The (0001) surface of Sr3Ca2As3 (P63/mcm) was studied in PET-MAD, on structures that it relaxed and DFT didn't (remark: on (0001), N next to Ca and Sr, H to As), where its co-adsorption energy of neighbouring NH<sub>3</sub> fragments from a machine-learning interatomic potential at its own optimised geometries equals -0.70 eV.

a (101)-oriented monoclinic TbZr<sub>2</sub>Te<sub>4</sub> surface (#12) was studied in PET-MAD, on structures that it relaxed and DFT didn't (remark: on (101), next to Zr), where its co-adsorption energy of neighbouring NH<sub>3</sub> fragments from a machine-learning interatomic potential at its own optimised geometries equals 0.51 eV.

Within PET-MAD, on structures that it relaxed and DFT didn't, a (10-12)-oriented hexagonal Ca<sub>5</sub>As<sub>3</sub> surface (#193) (remark: on (10−12), N next to Ca, H to As) is found to have a co-adsorption energy of neighbouring NH<sub>3</sub> fragments from a machine-learning interatomic potential at its own optimised geometries of -1.08 eV.